Computed values

Al2AsSb (P3m1) was studied in DFT (LDA), where its lowest optical phonon at the zone centre (negative if imaginary) equals 56.46 cm⁻¹.

Al2Pd (Fm-3m) was studied in DFT-PBEsol, where its lowest optical phonon at the zone centre (negative if imaginary) equals 240.7 cm⁻¹.

Within DFT-PBE, HZO (HfZrO4) (P-4m2) ((001) biaxial strain, ε = -2.25%) is found to have a lowest optical phonon at the zone centre (negative if imaginary) of 100.1 cm⁻¹ and a mean electronic relative permittivity of 5.234.

PrY (R-3m) was studied in PET-OMat-S (machine-learned potential) (remark: not the ground state), where its lowest optical phonon at the zone centre (negative if imaginary) equals 58.47 cm⁻¹.

Ni4P3S5 (R3) was studied in MACE-MPA-0 (machine-learned potential), where its lowest optical phonon at the zone centre (negative if imaginary) equals 130.7 cm⁻¹.

AlInN2 (Pmc21) ((001) biaxial strain, ε = +2.4%) was studied in DFT-r2SCAN, where its lowest optical phonon at the zone centre (negative if imaginary) equals 100.4 cm⁻¹.

Within PET-OMat-S (machine-learned potential), MoO9W2 (Cmmm) is found to have a lowest optical phonon at the zone centre (negative if imaginary) of -326.0 cm⁻¹.

Within DFT-PBE, Nb2Se5 (C2/m) (remark: doubtful) is found to have a lowest optical phonon at the zone centre (negative if imaginary) of -82.40 cm⁻¹.